{"compound": "tetragonal Al2Au2Na", "space_group": "#129", "method": "DFT-r2SCAN", "magnetization M [Bohr magnetons per atom]": 0.00}
{"compound": "hexagonal Ga2CuAgO4(21-30) surface", "space_group": "#187", "method": "DFT-r2SCAN", "surface energy γ [J m-2]": 1.09}